Relaxed structures from a DFT study of B on Ga's site in Ga3AlP4 (P-43m)

They can include metastable forms and reference structures, such as a clean host or a free molecule. Learned potentials proposed many of the starting structures, and made any amorphous part.

A periodic cell (Al6BGa17P24), relaxed in r2SCAN with forces of up to 0.20 eV/Å left:
48
Lattice="-5.4595 -5.4595 5.4595 -5.4595 5.4595 5.4595 -5.4595 0 -10.9189" pbc="T T T"
Ga -8.119 0.065 -8.198
P -6.641 1.548 -6.995
P -9.521 -1.328 -6.847
Al -5.449 0.065 -5.518
Ga -8.127 2.746 -5.503
Al -10.924 -5.398 -5.401
Ga -8.246 -2.713 -5.416
Al -10.897 -0.055 -5.408
P -6.817 -1.327 -4.141
P -9.525 1.373 -4.125
P -9.733 -3.913 -3.927
P -12.099 -1.528 -3.922
B -10.918 -2.72 -2.726
Ga -13.584 -0.058 -2.714
Ga -8.249 -0.059 -2.748
Ga -2.725 0.004 -2.729
Ga -10.917 2.727 -2.73
Ga -5.482 2.731 -2.706
P -9.734 -1.525 -1.534
P -4.092 -1.377 -1.376
P -6.862 1.322 -1.37
P -9.554 4.095 -1.36
P -15.012 -1.327 -1.319
P -12.308 1.373 -1.335
Ga -8.249 -2.737 -0.064
Al -10.939 -0.055 -0.049
Al -5.461 -0.006 -0.005
Ga -8.189 2.716 0.002
P -6.849 -1.379 1.323
P -9.556 1.318 1.33
P -9.563 -4.083 1.371
P -12.315 -1.327 1.389
P -4.095 1.37 1.373
P -6.822 4.079 1.378
Ga -5.436 -2.726 2.703
Ga -8.189 -0.021 2.73
Ga -13.715 0.068 2.738
Ga -10.919 2.726 2.684
Ga -5.452 2.725 2.776
P -6.808 -4.081 4.092
P -9.529 -1.381 4.135
P -6.818 1.316 4.13
P -12.277 1.37 4.086
Ga -8.124 -2.734 5.523
Al -10.914 -0.007 5.467
Ga -8.187 2.714 5.455
P -9.514 1.324 6.831
P -6.822 4.093 6.819

A periodic cell (Al6BGa17P24, charge +2), relaxed in r2SCAN with forces of up to 0.13 eV/Å left:
48
Lattice="-5.4595 -5.4595 5.4595 -5.4595 5.4595 5.4595 -5.4595 0 -10.9189" pbc="T T T"
Ga -8.1 0.112 -8.23
P -6.672 1.544 -6.921
P -9.594 4.106 -6.731
Al -10.813 -0.042 -5.459
Al -5.47 0.072 -5.478
Ga -8.145 2.728 -5.454
Ga -8.244 -2.578 -5.448
P -10.123 -3.51 -4.157
P -11.702 -1.929 -4.176
P -6.819 -1.319 -4.101
P -9.53 1.364 -4.092
P -4.093 1.356 -4.093
Ga -2.751 -0.04 -2.773
Ga -10.931 2.729 -2.761
Ga -8.248 -0.059 -2.713
Ga -5.423 2.673 -2.669
B -10.926 -2.701 -2.486
P -9.715 -1.499 -1.449
P -4.093 -1.377 -1.373
P -6.859 1.317 -1.36
P -6.804 -4.06 -1.341
P -12.297 1.407 -1.291
P -9.604 4.067 -1.33
Ga -8.255 -2.728 -0.015
Al -10.923 -0.036 -0.005
Al -5.456 -0.006 -0.002
Al -0.118 0.067 0.024
Ga -8.182 2.677 0.024
P -6.862 -1.353 1.322
P -12.248 -1.395 1.384
P -1.373 -1.359 1.368
P -9.56 1.322 1.363
P -4.094 1.381 1.368
P -6.829 4.057 1.369
Ga -5.485 -2.672 2.695
Ga -8.187 -0.018 2.742
Ga -10.902 2.732 2.689
Ga -5.475 2.708 2.757
Ga -13.4 -0.264 3.02
P -6.846 -4.117 3.993
P -4.033 -1.279 3.985
P -9.511 -1.379 4.145
P -6.813 1.306 4.145
Ga -8.162 2.74 5.435
Ga -8.147 -2.821 5.451
Al -10.911 -0.038 5.487
P -9.562 1.397 6.794
Ga -8.48 0.278 8.479

A periodic cell (Al12BGa35P48), relaxed in r2SCAN:
96
Lattice="5.4595 10.9189 5.4595 5.4595 5.4595 -10.9189 -5.4595 10.9189 -5.4595" pbc="T T T"
P 1.189 17.92 -14.853
Ga 0.001 13.654 -13.648
Ga 2.67 16.45 -13.64
P 4.113 12.26 -12.252
P 1.364 15.023 -12.285
P 4.094 17.757 -12.282
P 4.052 23.173 -12.287
Al 0.015 16.441 -10.97
Ga 2.671 19.115 -10.977
Al 5.449 5.523 -10.861
Ga 2.792 8.196 -10.86
Al 0.013 10.925 -10.909
Al 5.475 10.875 -10.864
Ga 2.732 13.652 -10.92
Al 5.448 21.842 -10.919
P 4.091 15.027 -9.556
P -1.348 15.052 -9.589
P 1.366 17.758 -9.555
P 4.064 20.474 -9.582
P 6.819 23.207 -9.556
P 1.399 12.262 -9.54
P 4.274 9.404 -9.386
Ga 2.799 5.536 -8.2
Ga 0.006 8.205 -8.185
B 5.462 8.197 -8.185
Ga -2.739 10.932 -8.178
Ga 2.793 10.871 -8.177
Ga 8.123 10.873 -8.201
Ga 0.001 13.657 -8.186
Ga 5.458 13.664 -8.189
Ga 2.731 16.392 -8.186
Ga 8.187 16.396 -8.188
Ga 5.461 19.122 -8.187
Ga 2.732 21.848 -8.196
P 4.275 7.001 -6.985
P 6.647 9.407 -6.992
P 1.362 9.574 -6.819
P -1.405 12.311 -6.791
P 4.099 12.299 -6.822
P 1.36 15.034 -6.818
P 6.828 15.027 -6.824
P 4.094 17.761 -6.817
P 1.366 20.487 -6.83
P 6.857 20.479 -6.795
P 4.103 23.205 -6.822
Ga 2.739 2.745 -5.466
Al 0.017 5.469 -5.473
Ga -2.734 8.204 -5.453
Ga 2.791 8.213 -5.519
Al -0.011 10.936 -5.452
Al 5.45 10.877 -5.514
Ga 2.731 13.664 -5.459
Ga 8.189 13.652 -5.461
Al 5.465 16.392 -5.461
Ga 2.725 19.125 -5.451
Ga -2.793 13.672 -5.404
Al -0.004 16.399 -5.449
P 1.396 6.853 -4.142
P -1.402 9.596 -4.081
P 4.096 9.57 -4.095
P 1.361 12.303 -4.098
P 6.821 12.259 -4.136
P -1.371 15.027 -4.094
P 4.097 15.034 -4.096
P 9.555 15.021 -4.096
P 1.358 17.768 -4.077
P 6.826 17.76 -4.096
P 4.093 20.491 -4.086
Ga 5.488 13.664 -2.753
Ga 0.005 2.744 -2.729
Ga -2.724 5.47 -2.724
Ga 2.736 5.479 -2.745
Ga 0.001 8.199 -2.733
Ga 5.458 8.2 -2.73
Ga 2.737 10.946 -2.732
Ga -0.005 13.663 -2.73
Ga 2.732 16.395 -2.722
Ga -0.025 19.12 -2.701
P 1.369 4.116 -1.375
P 4.093 6.839 -1.363
P 1.369 9.575 -1.372
P 4.117 12.309 -1.367
P 1.361 15.027 -1.365
P 6.872 15.057 -1.389
P 4.1 17.763 -1.359
P 1.347 20.513 -1.325
Ga 2.729 8.205 0
Al 0 10.93 0.001
Al 5.467 10.931 0.002
Ga 2.74 13.668 -0.004
P 1.36 6.843 1.361
P 4.093 9.572 1.368
P 1.368 12.304 1.357
P 6.828 12.303 1.361
P 4.106 15.034 1.362
P 4.099 12.297 4.096

A periodic cell (Al6BGa17P24), relaxed in HSE06:
48
Lattice="-5.4595 -5.4595 5.4595 -5.4595 5.4595 5.4595 -5.4595 0 -10.9189" pbc="T T T"
Ga -8.119 0.065 -8.198
P -6.641 1.548 -6.995
P -9.521 -1.328 -6.847
Al -5.449 0.065 -5.518
Ga -8.127 2.746 -5.503
Al -10.924 -5.398 -5.401
Ga -8.246 -2.713 -5.416
Al -10.897 -0.055 -5.408
P -6.817 -1.327 -4.141
P -9.525 1.373 -4.125
P -9.733 -3.913 -3.927
P -12.099 -1.528 -3.922
B -10.918 -2.72 -2.726
Ga -13.584 -0.058 -2.714
Ga -8.249 -0.059 -2.748
Ga -2.725 0.004 -2.729
Ga -10.917 2.727 -2.73
Ga -5.482 2.731 -2.706
P -9.734 -1.525 -1.534
P -4.092 -1.377 -1.376
P -6.862 1.322 -1.37
P -9.554 4.095 -1.36
P -15.012 -1.327 -1.319
P -12.308 1.373 -1.335
Ga -8.249 -2.737 -0.064
Al -10.939 -0.055 -0.049
Al -5.461 -0.006 -0.005
Ga -8.189 2.716 0.002
P -6.849 -1.379 1.323
P -9.556 1.318 1.33
P -9.563 -4.083 1.371
P -12.315 -1.327 1.389
P -4.095 1.37 1.373
P -6.822 4.079 1.378
Ga -5.436 -2.726 2.703
Ga -8.189 -0.021 2.73
Ga -13.715 0.068 2.738
Ga -10.919 2.726 2.684
Ga -5.452 2.725 2.776
P -6.808 -4.081 4.092
P -9.529 -1.381 4.135
P -6.818 1.316 4.13
P -12.277 1.37 4.086
Ga -8.124 -2.734 5.523
Al -10.914 -0.007 5.467
Ga -8.187 2.714 5.455
P -9.514 1.324 6.831
P -6.822 4.093 6.819

A periodic cell (Al6BGa17P24, charge +2), relaxed in HSE06:
48
Lattice="-5.4595 -5.4595 5.4595 -5.4595 5.4595 5.4595 -5.4595 0 -10.9189" pbc="T T T"
Ga -8.102 0.115 -8.238
P -6.678 1.546 -6.928
P -9.594 4.11 -6.725
Al -10.804 -0.045 -5.456
Al -5.475 0.086 -5.477
Ga -8.142 2.727 -5.455
Ga -8.24 -2.574 -5.447
P -10.127 -3.499 -4.17
P -11.708 -1.929 -4.185
P -6.813 -1.315 -4.103
P -4.092 1.349 -4.079
P -9.528 1.365 -4.093
Ga -2.746 -0.05 -2.766
Ga -10.926 2.734 -2.764
Ga -8.25 -0.063 -2.717
Ga -5.424 2.675 -2.666
B -10.931 -2.7 -2.494
Ga -13.941 0.29 -2.429
P -9.716 -1.503 -1.455
P -4.105 -1.384 -1.374
P -6.857 1.31 -1.367
P -6.806 -4.054 -1.333
P -12.286 1.414 -1.286
P -9.613 4.071 -1.319
Ga -8.266 -2.73 -0.009
Al -10.921 -0.043 -0.008
Al -5.458 -0.006 -0.002
Al -0.117 0.072 0.026
Ga -8.177 2.675 0.017
P -6.863 -1.354 1.321
P -12.25 -1.393 1.386
P -1.372 -1.358 1.365
P -9.559 1.32 1.351
P -4.108 1.384 1.372
P -6.823 4.056 1.365
Ga -5.481 -2.669 2.695
Ga -8.186 -0.015 2.741
Ga -10.905 2.724 2.683
Ga -5.48 2.712 2.768
Ga -13.397 -0.27 3.034
P -6.841 -4.114 3.994
P -4.027 -1.277 3.984
P -9.503 -1.383 4.145
P -6.808 1.297 4.154
Ga -8.164 2.739 5.432
Ga -8.151 -2.829 5.454
Al -10.91 -0.041 5.479
P -9.566 1.392 6.789

A periodic cell (Al6BGa17P24), relaxed in DD-RSH-CAM:
48
Lattice="-5.4595 -5.4595 5.4595 -5.4595 5.4595 5.4595 -5.4595 0 -10.9189" pbc="T T T"
Ga -8.118 0.069 -8.201
P -6.644 1.548 -6.996
P -9.52 -1.319 -6.847
Al -5.454 0.07 -5.524
Ga -8.123 2.748 -5.506
Al -10.92 -5.387 -5.394
Ga -8.252 -2.715 -5.416
Al -10.892 -0.062 -5.399
P -6.818 -1.32 -4.152
P -9.524 1.375 -4.129
P -9.729 -3.912 -3.921
P -12.102 -1.527 -3.923
B -10.921 -2.719 -2.728
Ga -13.584 -0.063 -2.71
Ga -8.253 -0.063 -2.747
Ga -2.729 0.007 -2.73
Ga -10.915 2.729 -2.73
Ga -5.483 2.73 -2.705
P -9.735 -1.528 -1.534
P -4.1 -1.375 -1.375
P -6.861 1.315 -1.37
P -9.555 4.098 -1.354
P -15.021 -1.321 -1.308
P -12.308 1.374 -1.331
Ga -8.249 -2.733 -0.066
Al -10.941 -0.061 -0.058
Al -5.463 -0.007 -0.004
Ga -8.187 2.715 0.005
P -6.841 -1.384 1.325
P -9.563 1.307 1.322
P -9.569 -4.084 1.364
P -12.309 -1.323 1.387
P -4.105 1.369 1.372
P -6.816 4.085 1.377
Ga -5.427 -2.73 2.707
Ga -8.186 -0.023 2.729
Ga -13.713 0.067 2.738
Ga -10.921 2.729 2.675
Ga -5.456 2.726 2.783
P -6.805 -4.085 4.094
P -9.529 -1.382 4.137
P -6.811 1.304 4.142
P -12.271 1.37 4.088
Ga -8.125 -2.736 5.525
Al -10.912 -0.007 5.464
Ga -8.187 2.716 5.455
P -9.513 1.315 6.828
P -6.816 4.098 6.813

A periodic cell (Al6BGa17P24, charge +2), relaxed in DD-RSH-CAM:
48
Lattice="-5.4595 -5.4595 5.4595 -5.4595 5.4595 5.4595 -5.4595 0 -10.9189" pbc="T T T"
Ga -8.103 0.118 -8.236
P -6.678 1.545 -6.925
P -9.6 4.111 -6.717
Al -10.801 -0.052 -5.453
Al -5.474 0.09 -5.479
Ga -8.144 2.726 -5.454
Ga -8.238 -2.586 -5.446
P -10.128 -3.502 -4.162
P -11.706 -1.927 -4.179
P -6.81 -1.311 -4.111
P -4.095 1.348 -4.08
P -9.53 1.359 -4.094
Ga -2.745 -0.049 -2.765
Ga -10.927 2.732 -2.767
Ga -8.249 -0.065 -2.716
Ga -5.427 2.681 -2.667
B -10.931 -2.7 -2.486
Ga -13.931 0.273 -2.438
P -9.717 -1.5 -1.452
P -4.108 -1.382 -1.372
P -6.856 1.308 -1.366
P -6.801 -4.051 -1.331
P -12.28 1.406 -1.289
P -9.62 4.079 -1.322
Ga -8.265 -2.728 -0.008
Al -10.921 -0.045 -0.009
Al -5.458 -0.006 -0.003
Al -0.115 0.076 0.03
Ga -8.181 2.68 0.012
P -6.858 -1.352 1.319
P -9.56 1.316 1.345
P -12.254 -1.386 1.382
P -1.37 -1.353 1.363
P -4.114 1.382 1.369
P -6.82 4.057 1.362
Ga -5.476 -2.673 2.692
Ga -8.185 -0.015 2.741
Ga -10.905 2.725 2.678
Ga -5.481 2.711 2.773
Ga -13.408 -0.254 3.024
P -6.839 -4.114 3.998
P -4.025 -1.28 3.986
P -9.506 -1.379 4.149
P -6.803 1.289 4.162
Ga -8.161 2.74 5.431
Ga -8.151 -2.823 5.459
Al -10.913 -0.04 5.478
P -9.561 1.383 6.782
